Simulation summary

Formula  Space group  Case  Method  Remark  Result
NiSi2P3  Cm  -  PBEsol+DMFT  -  largest lasting moment of a d shell in the paramagnet 0.081 μB; largest instantaneous moment of a d shell 0.986 μB; mass enhancement of the quasiparticles 1.183
Sc4IrCoAu2  R-3m  -  PBEsol+DMFT  -  largest lasting moment of a d shell in the paramagnet 0.534 μB; largest instantaneous moment of a d shell 1.506 μB; mass enhancement of the quasiparticles 1.339
CoNiPt2  Pmmm  Pmmm order with 17% unlike pairs  PBEsol+DMFT  -  largest lasting moment of a d shell in the paramagnet 1.249 μB; largest instantaneous moment of a d shell 1.792 μB; mass enhancement of the quasiparticles 2.322
Ti4TaSi5  P4/mmm  -  PBEsol+DMFT  -  largest lasting moment of a d shell in the paramagnet 0.115 μB; largest instantaneous moment of a d shell 1.611 μB; mass enhancement of the quasiparticles 1.112
ScNiNS  P4/mmm  -  PBEsol+DMFT  -  largest lasting moment of a d shell in the paramagnet 0.173 μB; largest instantaneous moment of a d shell 1.050 μB; mass enhancement of the quasiparticles 1.441
SrPdSb2O6  R3  -  PBEsol+DMFT  -  largest lasting moment of a d shell in the paramagnet 0.017 μB; largest instantaneous moment of a d shell 1.112 μB
Mn6Pd5Ni  Immm  -  PBEsol+DMFT  not the ground state  largest lasting moment of a d shell in the paramagnet 3.943 μB; largest instantaneous moment of a d shell 4.025 μB
Cr2Ru3Rh3Zn4  Pmmm  -  PBEsol+DMFT  -  largest lasting moment of a d shell in the paramagnet 0.991 μB; largest instantaneous moment of a d shell 2.262 μB; mass enhancement of the quasiparticles 1.574
Co2Ag2Cu3  R3m  at 9 GPa  PBEsol+DMFT  -  largest lasting moment of a d shell in the paramagnet 1.103 μB; largest instantaneous moment of a d shell 1.690 μB; mass enhancement of the quasiparticles 2.918
RuNiF6  R-3  on the lattice of FeNiF6  PBEsol+DMFT  -  largest lasting moment of a d shell in the paramagnet 1.904 μB; largest instantaneous moment of a d shell 2.088 μB
manganese disulfide (MnS2)  P-3m1  -  PBEsol+DMFT  -  largest lasting moment of a d shell in the paramagnet 2.818 μB; largest instantaneous moment of a d shell 3.110 μB
Ti6InSn  Pm-3  -  PBEsol+DMFT  -  largest lasting moment of a d shell in the paramagnet 0.319 μB; largest instantaneous moment of a d shell 1.692 μB; mass enhancement of the quasiparticles 1.347
Co3InSn2  P4mm  -  PBEsol+DMFT  -  largest lasting moment of a d shell in the paramagnet 1.118 μB; largest instantaneous moment of a d shell 1.674 μB; mass enhancement of the quasiparticles 3.360
TiTa4Fe5  P4/mmm  +1.2% biaxial strain in the (001) plane  PBEsol+DMFT  -  largest lasting moment of a d shell in the paramagnet 0.906 μB; largest instantaneous moment of a d shell 1.858 μB; mass enhancement of the quasiparticles 2.026
ReCoIn  I4mm  on the lattice of MnCoIn  PBEsol+DMFT  -  largest lasting moment of a d shell in the paramagnet 0.338 μB; largest instantaneous moment of a d shell 1.486 μB; mass enhancement of the quasiparticles 1.324
Mo2RhPt  Cmmm  -  PBEsol+DMFT  -  largest lasting moment of a d shell in the paramagnet 0.133 μB; largest instantaneous moment of a d shell 1.774 μB; mass enhancement of the quasiparticles 1.128